Compound & System & Functional & Remark & Result \\
\hline
OH-terminated amorphous SiO2 (4.1 OH nm⁻²) & reaction O-H* + Ta(NMe2)5 → O-Ta(NMe2)4* + HNMe2 (Ta(NMe2)5 = pentakis(dimethylamido)tantalum), 1.45 nm² of surface per supercell & optB88-vdW//r2SCAN+rVV10 & r2SCAN+rVV10 missed its lab check on barriers; a lower path may exist; one patch of a glass that a learned potential made; the slab has a lower form & activation barrier relative to the adsorbed state 0.03 eV; TS energy relative to separated reactants -1.46 eV \\
H-covered Si(001)-2×1 with unrebonded SB steps & reaction Si2H6(g) + H* → Si2H5* + H2(g) (exchange with a surface group; the molecule's Si atom gives one of its own H atoms to the leaving group, and takes the surface's) at a surface Si atom at a step's edge, 4.73 nm² cell & rev-vdW-DF2//r2SCAN+rVV10 & not checked against measurements & Ea from the adsorbed state 2.01 eV; transition state energy with respect to the isolated reactants 1.68 eV; reverse barrier from the adsorbed products 1.89 eV; effective energy barrier including the desorption step (largest climb from any state to any later state) 2.01 eV \\